ordered Sb2S0.5Te2.5, arsenic atom occupying a tellurium lattice site (site 3 of 3) in a sheet, site fraction 1/10
functional: LDA
vacuum work function: 5.12 eV

(010) Ta2Mo2C3 surface (C2/m), 4.6 Å thin film
functional: AM05
vacuum work function: 3.72 eV

Ag4Al3, film with its surfaces parallel to the (100) planes, approx. thickness: 11 Å, orientation: {211} (parent cubic basis), substitution: Li for outermost Ag
functional: r²SCAN
vacuum work function: 3.05 eV

(0001) Pt2AuTe3 surface (P-3m1), 10.2 Å thin film
functional: optB88-vdW
vacuum work function: 5.02 eV

(110) TiNb surface (I4/mmm), 8.2 Å thin film
functional: PBEsol
vacuum work function: 3.62 eV

(10-10) MgSc3In2 surface (P-3m1), 4.3 Å thin film
functional: HISS
vacuum work function: 3.71 eV

MgY2Sc, film with its surfaces parallel to the (110) planes, thickness ~7 Å, Al replacing the outermost Mg atoms
functional: r²SCAN
vacuum work function: 3.05 eV

Bi3S4 (R-3m), two-dimensional crystal, 2-layer slab
functional: r²SCAN+D3(BJ)
remark: doubtful
vacuum work function: 4.81 eV

(110) BaPt2As surface (I-42d), 5.5 Å thin film
functional: HSE06
vacuum work function: 3.86 eV

ReGa3 (P42/mnm), (100) surface, 12.9 Å film
functional: PBEsol
vacuum work function: 4.38 eV

(11-20) Sr3NBi surface (P63/mmc), 10.9 Å thin film
functional: HSE06
vacuum work function: 2.36 eV

Hf4Fe, (100) film, about 12 Å thick
functional: r²SCAN
remark: doubtful
vacuum work function: 3.63 eV

Pd5Ag4 (I4/mmm), (100) surface, 16.8 Å film
functional: PBEsol
vacuum work function: 4.63 eV

(110) Zr4Al surface (I4/m), 5.0 Å thin film
functional: HSE06
vacuum work function: 3.28 eV

Y5CS5 (C2/m), (010) surface, 8.1 Å film
functional: PBEsol
vacuum work function: 3.16 eV

(110) ScPtPdIn surface (F-43m), 9.2 Å thin film
functional: r²SCAN+SOC
vacuum work function: 4.11 eV

(100) ZrTaSi surface (P4/nmm), 5.7 Å thin film
functional: HISS
vacuum work function: 4.08 eV

(110) MgHfPtPd surface (F-43m), 6.8 Å thin film
functional: HISS
vacuum work function: 4.15 eV

(100) Pd3Te2 surface (Cmcm), 3.9 Å thin film
functional: BEEF-vdW
vacuum work function: 4.75 eV

(101) Zr4VN4 surface (I4/m), 7.6 Å thin film
functional: MS-PBEl
vacuum work function: 3.03 eV

(100) Pt5Cu2Ga surface (Pbam), 13.4 Å thin film
functional: BEEF-vdW
vacuum work function: 5.12 eV

(110) Nb3Ag2 surface (I4/mmm), 7.1 Å thin film
functional: HSE06
vacuum work function: 4.41 eV

Co5NiGa6 (Cmmm), (010) surface, 12.0 Å film
functional: HISS
remark: doubtful
vacuum work function: 4.63 eV

(11-20) CaYRh4Sn2 surface (P-6m2), 11.1 Å thin film
functional: PBEsol
vacuum work function: 4.05 eV

(110) PdNiZnIn surface (F-43m), 10.9 Å thin film
functional: HSE06
vacuum work function: 4.52 eV

(11-20) ordered InP0.6As0.4 surface (R-3m), 5.8 Å thin film
functional: r²SCAN+D4
vacuum work function: 4.62 eV

(010) Ta2Rh3 surface (Fdd2), 6.6 Å thin film
functional: HSE06
vacuum work function: 4.48 eV

SnGeBi4Se8 (Cm), two-dimensional crystal, 2-layer slab
functional: r²SCAN+D3(BJ)
remark: doubtful: the k-mesh, or the interpolation on it, may be too coarse
vacuum work function: 5.74 eV

(110) W5Ag2 surface (C2/m), 8.7 Å thin film
functional: r²SCAN
vacuum work function: 4.57 eV

(010) Sc2ZrCoCu2Al3 surface (Amm2), 22.6 Å thin film
functional: HSE06
vacuum work function: 3.30 eV

(10-10) Zr2V3Ir surface (P63/mmc), 8.9 Å thin film
functional: PBEsol
vacuum work function: 3.73 eV

(11-20) Hf2ZrNbN3 surface (R3m), 6.3 Å thin film
functional: BEEF-vdW
vacuum work function: 3.62 eV